Mo((CH3)3CN)2(N(CH3)2)2 adsorbed on Mo(111) by rev-vdW-DF2 (remark: some starts fell apart, so it may be short-lived) → longest intra-adsorbate C-N bond length 1.51 Å
Al(N(CH3)2)(iPr-amd) adsorbed on Al/Co-terminated CoAl(110), iPr-amd: N,N'-diisopropylacetamidinate by rev-vdW-DF2 → longest intra-adsorbate C-N bond length 1.48 Å
Ta(CH3C(CH2)(CH3)N)(N(CH3)2)3 adsorbed on Si-terminated TaSi2(10-12) by rev-vdW-DF2 → longest intra-adsorbate C-N bond length 1.49 Å
Hf(CH<sub>3</sub>NCH<sub>2</sub>)(N(CH<sub>3</sub>)<sub>2</sub>)3 on a HfN(100) surface with Hf and N atoms in its terminating layer by rev-vdW-DF2 (remark: the program warned about an electronic state) → longest intra-adsorbate C-N bond length 1.48 Å